{"compound": "5-fold site on the GaF3(01-12) surface", "system": "top Ga atom (originally bonded to 5 F) carrying 1 Br (the surface has 1 F fewer), cell area 2.01 nm²", "method": "r²SCAN+rVV10", "remark": "a state may be metastable", "QTAIM charge of the Ga atom [e]": 2.14, "displacement of the Ga atom toward the vacuum [angstrom]": 0.15, "shortest bond distance from the Ga atom to the surface [angstrom]": 1.87, "number of bonds still linking the Ga atom to the surface": 5}